Relaxed structures from a DFT study of Ir on Al's site in ScAl7N8 (Cm)

They can include metastable forms and reference structures, such as a clean host or a free molecule. Learned potentials proposed many of the starting structures, and made any amorphous part.

A periodic cell (Al27IrN32Sc4, charge -2, net moment 2 μB), relaxed in DD-RSH-CAM:
64
Lattice="-5.0116 6.3218 5.4805 5.0116 6.3218 -5.4805 -5.0257 6.3218 -5.484" pbc="T T T"
Al 0.028 11.021 -8.172
N -0.639 9.459 -7.399
Al -2.516 9.466 -7.318
Al -2.441 12.638 -7.31
N -0.539 12.637 -7.301
Sc 0.017 9.325 -5.47
N -3.056 9.484 -5.48
N 2.102 9.477 -5.471
N -2.924 12.637 -5.478
N -3.056 15.791 -5.48
Ir 0.471 6.312 -5.418
Al -4.979 9.482 -5.449
Sc -4.993 12.637 -5.437
Al -4.979 15.793 -5.449
Al -2.429 11.044 -4.56
N -0.55 11.098 -4.551
Al -2.428 14.23 -4.561
Al -2.55 7.854 -4.527
Al 2.625 7.942 -4.518
N -5.593 10.959 -4.507
N -5.592 14.316 -4.507
N -0.745 7.869 -4.369
N -5.533 8.027 -4.449
N -5.533 17.248 -4.448
N -3.057 11.033 -2.753
Al 0.047 11.058 -2.779
N -3.056 14.241 -2.754
N -3.101 4.726 -2.668
N 1.945 4.745 -2.719
Al 0.009 4.766 -2.722
Al -4.984 7.931 -2.692
N -3.102 7.905 -2.668
Al 0.009 7.864 -2.723
N 1.945 7.886 -2.72
Al -4.995 11.058 -2.727
Al -4.994 14.217 -2.728
N -5.635 12.638 -2.012
N -0.57 12.638 -2.049
N -0.61 6.315 -1.866
N -5.649 9.494 -1.918
Al -2.455 12.637 -1.902
N -0.514 3.138 -1.805
Al -2.422 3.153 -1.82
Al -2.5 6.316 -1.814
Al -7.527 9.487 -1.837
Al -2.42 9.477 -1.82
N -0.513 9.492 -1.806
Al -7.478 12.637 -1.812
Al -4.98 6.315 0.026
N -3.026 6.315 0.037
N -2.907 9.475 0.009
Sc -4.993 9.629 0.01
N -8.094 12.638 -0.013
N -2.473 12.638 -0.014
Sc -0.169 12.637 -0.029
Al -2.446 4.719 0.949
N -5.56 7.855 0.929
Al -2.445 7.912 0.948
Al -2.387 11.011 0.962
Al -7.563 11.1 0.953
N -5.759 11.083 1.112
N -3.078 4.728 2.743
Al -4.964 7.896 2.701
N -3.077 7.902 2.743

A periodic cell (Al27IrN32Sc4, charge -3, net moment 1 μB), relaxed in DD-RSH-CAM:
64
Lattice="-5.0116 6.3218 5.4805 5.0116 6.3218 -5.4805 -5.0257 6.3218 -5.484" pbc="T T T"
Al 0.045 11.052 -8.177
N -0.637 9.505 -7.427
Al -2.504 9.47 -7.322
Al -2.441 12.642 -7.286
N -0.532 12.642 -7.285
Sc -0.015 9.282 -5.491
Al -4.951 9.444 -5.463
N 2.065 9.447 -5.463
N -3.015 9.469 -5.472
N -2.925 12.642 -5.452
Al -4.951 15.84 -5.463
N -3.015 15.815 -5.472
N -3.179 6.32 -5.442
N 2.518 6.32 -5.439
Sc -5.005 12.642 -5.336
N -5.6 10.887 -4.557
N -0.53 11.092 -4.559
N -5.6 14.397 -4.557
Al -2.513 7.828 -4.52
Al 2.615 7.907 -4.511
Al -2.404 11.047 -4.549
Al -2.404 14.237 -4.549
N -5.535 8.029 -4.436
N -5.535 17.256 -4.436
N -0.692 7.837 -4.314
Al -4.963 10.98 -2.789
N -3.045 11.01 -2.759
Al 0.039 11.078 -2.775
Al -4.963 14.304 -2.789
N -3.045 14.274 -2.759
N -3.078 4.74 -2.652
Al 0.032 4.777 -2.671
N 1.95 4.759 -2.699
Al -4.966 7.911 -2.696
N -3.078 7.9 -2.652
Al 0.032 7.863 -2.671
N 1.95 7.882 -2.699
N -5.621 12.642 -2.44
N -0.627 12.642 -2.056
N -5.649 9.458 -1.947
N -0.508 3.129 -1.801
Al -2.415 3.157 -1.803
Al -2.469 6.32 -1.785
N -0.581 6.32 -1.793
Al -7.515 9.492 -1.841
Al -2.415 9.484 -1.803
N -0.507 9.511 -1.801
Al -7.424 12.642 -1.776
Al -2.56 12.642 -1.815
Ir -5.312 12.642 -0.441
Al -4.961 6.32 0.036
N -2.947 9.515 0.017
Sc -5.027 9.681 -0.01
Sc -0.233 12.642 -0.019
N -3.007 6.32 0.06
N -5.542 7.87 0.921
Al -2.449 4.693 0.963
Al -2.449 7.948 0.963
Al -7.525 11.134 0.961
Al -2.397 11.055 0.969
N -5.704 11.125 1.166
Al -4.973 7.885 2.705
N -3.082 4.731 2.759
N -3.082 7.909 2.759

A periodic cell (Al27IrN32Sc4, charge -4), relaxed in DD-RSH-CAM:
64
Lattice="-5.0116 6.3218 5.4805 5.0116 6.3218 -5.4805 -5.0257 6.3218 -5.484" pbc="T T T"
Al 0.045 11.048 -8.182
N -0.639 9.498 -7.415
Al -2.512 9.466 -7.319
Al -2.448 12.646 -7.276
N -0.535 12.621 -7.282
Sc -0.008 9.334 -5.474
N 2.072 9.45 -5.459
N -3.028 9.484 -5.479
N -3.016 15.828 -5.474
Al -4.945 15.873 -5.481
N 2.494 6.33 -5.434
N -3.156 6.36 -5.444
Al -4.955 9.446 -5.44
N -2.94 12.652 -5.445
Sc -5.024 12.637 -5.265
N -0.537 11.122 -4.563
N -5.598 14.443 -4.595
Al -2.507 7.859 -4.511
Al 2.613 7.91 -4.504
N -5.536 8.005 -4.452
N -5.601 10.866 -4.514
Al -2.416 11.051 -4.549
Al -2.404 14.25 -4.549
N -5.547 17.275 -4.436
N -0.712 7.947 -4.308
N -3.03 10.996 -2.774
Al 0.027 11.091 -2.778
Al -4.962 14.349 -2.833
N -3.052 14.288 -2.757
N -3.076 4.743 -2.661
N 1.959 4.76 -2.69
Al -4.961 7.872 -2.716
Al 0.017 7.873 -2.674
N 1.933 7.873 -2.701
Al 0.048 4.775 -2.632
N -3.076 7.887 -2.647
Al -4.99 11.013 -2.647
N -5.643 12.738 -2.559
N -0.647 12.649 -2.058
N -5.671 9.359 -1.983
N -0.51 3.13 -1.778
Al -2.411 3.164 -1.803
Al -2.456 6.315 -1.782
N -0.57 6.328 -1.766
Al -7.507 9.485 -1.842
Al -2.411 9.484 -1.81
N -0.502 9.534 -1.8
Al -7.37 12.605 -1.779
Al -2.613 12.624 -1.811
Ir -5.256 12.269 -0.511
Sc -5.022 9.684 -0.067
Al -4.957 6.334 0.035
N -2.934 9.502 0.012
Sc -0.224 12.651 -0.039
N -2.998 6.318 0.063
N -5.549 7.863 0.924
Al -7.474 11.157 0.924
Al -2.432 4.691 0.979
Al -2.441 7.953 0.97
Al -2.421 11.056 0.958
N -5.675 11.092 1.222
Al -4.981 7.89 2.705
N -3.092 4.723 2.756
N -3.091 7.912 2.761

A periodic cell (Al27IrN32Sc4, net moment 2 μB), relaxed in DD-RSH-CAM:
64
Lattice="-5.0116 6.3218 5.4805 5.0116 6.3218 -5.4805 -5.0257 6.3218 -5.484" pbc="T T T"
Al -0.007 11.059 -8.215
N -0.643 9.485 -7.432
Al -2.521 9.473 -7.328
Al -2.446 12.642 -7.29
N -0.539 12.642 -7.289
N 1.893 6.32 -5.481
Al -5.01 9.446 -5.458
N -3.052 9.475 -5.468
Sc 0.002 9.467 -5.493
N 2.063 9.464 -5.477
N -2.975 12.642 -5.474
Al -5.011 15.838 -5.458
N -3.052 15.809 -5.468
Sc -5.043 12.642 -5.442
N -5.598 7.917 -4.522
Al 2.526 7.881 -4.548
Al -2.455 7.954 -4.48
N -5.612 10.926 -4.53
Al -2.462 11.078 -4.548
N -0.582 11.149 -4.507
Al -2.462 14.206 -4.547
N -5.612 14.358 -4.53
N -5.598 17.367 -4.522
N -0.622 7.957 -4.341
Al -4.969 10.998 -2.79
Al -4.969 14.287 -2.79
N -3.11 4.73 -2.703
Al 0.057 4.747 -2.657
N 1.955 4.757 -2.71
Al -5.018 7.904 -2.735
N -3.11 7.91 -2.703
Al 0.057 7.893 -2.657
N 1.955 7.884 -2.71
N -3.066 11.038 -2.738
Al 0.003 11.079 -2.74
N -3.066 14.246 -2.738
N -5.567 12.642 -2.124
N -5.654 9.478 -1.952
N -0.618 6.32 -1.89
Al -7.432 12.642 -1.944
N -0.627 12.642 -1.89
N -0.527 3.138 -1.799
Al -2.437 3.155 -1.816
Al -2.509 6.32 -1.828
Al -7.532 9.489 -1.847
Al -2.437 9.485 -1.816
N -0.527 9.502 -1.799
Al -2.538 12.642 -1.828
Ir -5.279 12.642 -0.067
Al -4.98 6.32 0.033
N -3.023 6.32 0.028
Sc -5.01 9.495 -0.012
N -2.949 9.498 0.003
Sc -9.86 12.642 -0.027
N -7.685 12.642 -0.019
Al -2.464 4.704 0.938
Al -2.464 7.936 0.938
Al -2.485 11.081 0.933
N -5.594 7.813 0.974
Al -7.467 11.008 1.001
N -5.634 11.005 1.139
N -3.101 4.746 2.746
Al -5.009 7.883 2.74
N -3.101 7.894 2.746

A periodic cell (Al27IrN32Sc4, charge +4, net moment 2 μB), relaxed in DD-RSH-CAM:
64
Lattice="-5.0116 6.3218 5.4805 5.0116 6.3218 -5.4805 -5.0257 6.3218 -5.484" pbc="T T T"
Al 0.011 11.075 -8.208
N -0.63 9.503 -7.408
Al -2.516 9.465 -7.316
Al -2.422 12.642 -7.288
N -0.524 12.642 -7.292
N 1.71 6.32 -5.48
Al -5.007 9.474 -5.47
N -3.037 9.475 -5.467
Sc 0.007 9.541 -5.497
N 2.057 9.478 -5.483
N -2.982 12.642 -5.489
Al -5.007 15.81 -5.47
N -3.037 15.809 -5.467
Al -2.467 11.087 -4.562
Al -2.467 14.197 -4.562
N -0.583 7.782 -4.478
N -5.596 7.947 -4.52
Al -2.567 7.933 -4.511
Al 2.588 8.016 -4.474
N -5.613 10.958 -4.501
N -0.588 11.153 -4.492
N -5.613 14.327 -4.501
N -5.596 17.338 -4.52
Al -4.941 10.914 -2.804
Al -4.941 14.37 -2.804
N -3.083 4.725 -2.726
N 1.953 4.751 -2.72
Al -5.001 7.887 -2.727
N -3.083 7.916 -2.726
N 1.953 7.89 -2.72
N -3.077 11.039 -2.737
Al 0.012 11.079 -2.736
N -3.077 14.245 -2.737
Al 0.088 4.754 -2.618
Al 0.088 7.886 -2.619
Al -2.503 12.642 -1.961
N -0.619 6.32 -1.95
N -5.642 9.46 -1.928
Al -7.533 12.642 -1.896
N -0.645 12.642 -1.888
Al -2.429 3.165 -1.827
N -0.522 3.164 -1.834
Al -2.518 6.32 -1.838
Al -7.527 9.498 -1.836
Al -2.429 9.476 -1.827
N -0.522 9.476 -1.834
N -5.546 12.642 -1.837
Al -4.976 6.32 0.034
N -3.022 6.32 0.013
Sc -0.019 6.32 0.015
Sc -5.005 9.421 -0.017
N -2.955 9.484 -0.003
Sc -9.929 12.642 -0.022
N -7.784 12.642 -0.009
Ir -5.173 12.641 -0.007
Al -2.468 4.739 0.941
Al -2.469 7.901 0.941
N -5.6 7.81 0.989
Al -2.423 10.946 1.007
Al -7.578 11.029 0.97
N -5.594 11.179 1.003
Al -4.999 7.883 2.744
N -3.081 4.754 2.757
N -3.081 7.887 2.757

A periodic cell (Al27IrN32Sc4, charge -2), relaxed in DD-RSH-CAM:
64
Lattice="-5.0116 6.3218 5.4805 5.0116 6.3218 -5.4805 -5.0257 6.3218 -5.484" pbc="T T T"
Al 0.044 11.044 -8.172
N -0.625 9.484 -7.408
Al -2.502 9.475 -7.321
Al -2.433 12.642 -7.293
N -0.527 12.642 -7.289
N -3.185 6.32 -5.456
N 2.529 6.32 -5.45
Sc -0.013 9.298 -5.469
N 2.062 9.446 -5.464
Al -4.953 9.459 -5.464
N -3.012 9.471 -5.468
N -2.918 12.642 -5.458
Al -4.954 15.825 -5.465
N -3.013 15.813 -5.469
Sc -4.993 12.642 -5.379
Al -2.407 11.053 -4.552
N -0.531 11.089 -4.554
Al -2.407 14.232 -4.551
Al -2.541 7.826 -4.516
Al 2.623 7.907 -4.514
N -5.601 10.915 -4.546
N -5.601 14.369 -4.546
N -5.53 8.043 -4.435
N -5.531 17.241 -4.435
N -0.691 7.762 -4.344
Al -4.948 10.978 -2.805
N -3.043 11.023 -2.755
Al 0.045 11.072 -2.772
Al -4.948 14.306 -2.805
N -3.043 14.261 -2.754
N -3.078 4.735 -2.658
Al 0.035 4.79 -2.681
N 1.952 4.758 -2.706
Al 0.035 7.85 -2.681
Al -4.967 7.919 -2.692
N -3.078 7.905 -2.657
N 1.953 7.882 -2.706
N -5.613 12.642 -2.306
N -0.601 12.642 -2.055
N -5.636 9.479 -1.927
N -0.509 3.146 -1.815
Al -2.419 3.157 -1.804
Al -2.477 6.32 -1.792
N -0.589 6.32 -1.809
Al -7.513 9.488 -1.84
Al -2.419 9.483 -1.804
N -0.509 9.494 -1.816
Al -7.487 12.642 -1.794
Al -2.509 12.642 -1.828
Ir -5.375 12.643 -0.378
Al -4.963 6.32 0.033
N -2.95 9.516 0.016
Sc -5.025 9.665 0.011
Sc -0.237 12.642 -0.009
N -3.013 6.321 0.053
N -5.543 7.873 0.926
Al -2.455 4.699 0.953
Al -2.455 7.942 0.954
Al -7.552 11.136 0.964
Al -2.389 11.055 0.966
N -5.703 11.201 1.136
Al -4.966 7.89 2.708
N -3.076 4.728 2.754
N -3.076 7.911 2.755

A periodic cell (Al27IrN32Sc4, charge -1, net moment 3 μB), relaxed in DD-RSH-CAM:
64
Lattice="-5.0116 6.3218 5.4805 5.0116 6.3218 -5.4805 -5.0257 6.3218 -5.484" pbc="T T T"
Al 0.03 11.035 -8.186
N -0.64 9.472 -7.411
Al -2.518 9.476 -7.325
Al -2.443 12.642 -7.309
N -0.536 12.642 -7.302
N 2.373 6.32 -5.47
Sc -0.004 9.405 -5.476
Al -4.976 9.477 -5.456
N -3.043 9.487 -5.476
N 2.074 9.466 -5.473
Sc -5.009 12.642 -5.451
N -2.942 12.642 -5.482
Al -4.976 15.807 -5.455
N -3.043 15.797 -5.476
Al -2.444 11.064 -4.554
Al -2.444 14.22 -4.554
Al -2.525 7.873 -4.524
Al 2.616 7.935 -4.519
N -5.545 8.018 -4.462
N -5.603 10.954 -4.525
N -0.567 11.128 -4.53
N -5.603 14.329 -4.525
N -5.545 17.266 -4.462
N -0.69 7.895 -4.374
Al -4.997 11.031 -2.765
Al 0.04 11.068 -2.766
Al -4.997 14.254 -2.765
N -3.091 4.727 -2.682
Al 0.022 4.757 -2.699
N 1.943 4.754 -2.725
Al -4.981 7.927 -2.705
N -3.091 7.914 -2.682
Al 0.022 7.883 -2.699
N 1.943 7.887 -2.725
N -3.069 11.047 -2.742
N -3.069 14.237 -2.742
N -5.622 12.642 -2.051
N -0.579 12.642 -2.008
N -0.613 6.32 -1.884
N -5.651 9.49 -1.931
Al -2.453 12.642 -1.884
N -0.52 3.138 -1.805
Al -2.43 3.152 -1.817
Al -2.501 6.32 -1.821
Al -7.529 9.486 -1.844
Al -2.429 9.488 -1.817
N -0.519 9.502 -1.805
Al -7.495 12.642 -1.841
Ir -4.822 12.642 -0.063
Al -4.983 6.32 0.025
N -3.029 6.32 0.029
N -2.937 9.496 0.007
Sc -5.015 9.557 0.005
N -8.041 12.642 -0.013
Sc -0.117 12.642 -0.015
Al -2.456 4.716 0.939
Al -2.456 7.924 0.939
N -5.578 7.834 0.951
Al -2.396 11.027 0.961
Al -7.537 11.089 0.957
N -5.702 11.067 1.107
N -3.08 4.735 2.739
Al -4.971 7.894 2.715
N -3.08 7.905 2.739

A periodic cell (Al27IrN32Sc4, charge -1, net moment 3 μB), relaxed in HSE06 with forces of up to 0.10 eV/Å left:
64
Lattice="-5.0116 6.3218 5.4805 5.0116 6.3218 -5.4805 -5.0257 6.3218 -5.484" pbc="T T T"
Al 0.027 11.036 -8.183
N -0.639 9.471 -7.41
Al -2.516 9.477 -7.324
Al -2.443 12.642 -7.307
N -0.534 12.642 -7.299
N 2.357 6.32 -5.472
Sc 0.004 9.381 -5.478
Al -4.975 9.477 -5.457
N -3.042 9.48 -5.476
N 2.08 9.47 -5.474
N -2.939 12.642 -5.478
Al -4.975 15.807 -5.458
N -3.042 15.804 -5.475
Sc -5.007 12.642 -5.441
Al -2.443 11.059 -4.555
Al -2.443 14.225 -4.556
Al -2.531 7.866 -4.525
Al 2.607 7.933 -4.52
N -5.548 8.016 -4.462
N -5.6 10.954 -4.519
N -0.563 11.118 -4.539
N -5.6 14.33 -4.519
N -5.547 17.268 -4.462
N -0.691 7.864 -4.378
Al -4.99 11.032 -2.756
Al 0.036 11.063 -2.77
Al -4.99 14.252 -2.756
N -3.093 4.728 -2.684
Al 0.025 4.766 -2.7
N 1.944 4.755 -2.722
Al -4.985 7.926 -2.702
N -3.093 7.912 -2.684
Al 0.025 7.875 -2.7
N 1.943 7.885 -2.722
N -3.065 11.043 -2.744
N -3.065 14.241 -2.744
N -5.626 12.642 -2.039
N -0.581 12.642 -2.012
N -0.611 6.32 -1.872
N -5.652 9.491 -1.929
Al -2.461 12.642 -1.883
N -0.514 3.145 -1.808
Al -2.427 3.155 -1.819
Al -2.501 6.32 -1.821
Al -7.529 9.485 -1.844
Al -2.428 9.485 -1.819
N -0.515 9.495 -1.808
Al -7.502 12.642 -1.84
Ir -4.81 12.642 -0.076
Al -4.979 6.32 0.026
N -3.025 6.32 0.029
N -2.931 9.493 0.007
Sc -5.008 9.581 0.002
N -8.054 12.642 -0.017
Sc -0.124 12.642 -0.019
Al -2.456 4.718 0.941
N -5.574 7.845 0.941
Al -2.456 7.922 0.941
Al -2.405 11.03 0.96
Al -7.542 11.096 0.956
N -5.702 11.098 1.102
N -3.082 4.735 2.742
Al -4.975 7.899 2.71
N -3.082 7.906 2.741
